Simulation summary

DD-PBE0 on HSE06 geometries run on beta-silicon nitride, O dopant on a N site next to a Mg dopant on a Si site (O(N)–Mg(Si)), charge +1, spin 1, on the N site with 3 Si at a mean 1.74 Å, about C1 symmetry, nucleus: N with 2 Si at 1.73 to 1.74 Å and 1 Mg at 2.01 Å, 3.09 Å from the atom with the most spin finished: ¹⁴N Fermi contact hyperfine constant = 10.2 MHz, ¹⁴N dipolar HFCC A_dip (A∥ = A_iso + 2A_dip) = 17.0 MHz, ¹⁴N quadrupole coupling constant e²qQ/h = 4.50 MHz, Voronoi spin population of the atom = 0.716 electrons